DFT results

formula & symmetry & case & theory & remark & result \\
\hline
La2Sc2Si3 & P-6m2, #187 & external pressure of 1.5 GPa & PET-OMat-S (machine-learned potential) & - & volume 28 Å³/atom \\
TaVCN & Pmm2 & +0.75% uniaxial strain along [100] & DFT-PBE & - & volume 10 Å³/atom \\
ordered ZnSiSe1.5Te1.5 & Cm, #8 & - & DFT (LDA) & - & density of states within about 0.2 eV of the Fermi level 0.293 states/eV per atom \\
Ge2SeTe & Cm & Cm order with 50% unlike pairs & GLLB-SC & - & theoretical band gap 0.9 eV \\
CaPbHf2O6 & P4/mmm, #123 & - & PW91 & doubtful: it includes the strain energy of another functional's geometry & formation energy -2.9 eV/atom \\
rock salt LiH & - & uniaxial [110] strain of +3%, laterally clamped & DFT (LDA) & - & energy relative to the unstrained cell 2.332 meV/atom; uniaxial stress, positive in tension 3.131 GPa \\
CuSn3O4 & - & 2D sheet, in-plane uniaxial ε = +1.5%, ⊥ shortest lattice translation & DFT-PBEsol & - & mean distance to the nearest neighbour 2.046 Å; height between the outermost atoms 2.370 Å; shortest distance from Cu to its first shell of neighbours 1.930 Å; longest distance from Cu to its first shell of neighbours 1.930 Å; transverse strain in the plane -0.175 % \\
Bi2TiAlO6 & I4/m, #87 & - & DFT (LDA) & - & lattice constant a 5.327 Å; lattice constant c 7.821 Å; density 8.810 g/cm³; mean distance to the nearest neighbour 2.017 Å; shortest distance from Ti to its first shell of neighbours 1.958 Å; longest distance from Ti to its first shell of neighbours 1.989 Å \\